W on Zn's site near the interface of amorphous HfO2 on amorphous InGaZn4O7, 2.7 Å into the amorphous InGaZn4O7 from interface 1 | HISS (remark: one site in one model; shallow levels aren't counted; includes a wider rearrangement of the stack) | stable charge state q for any EF in the a-InGaZn4O7 gap: 4 e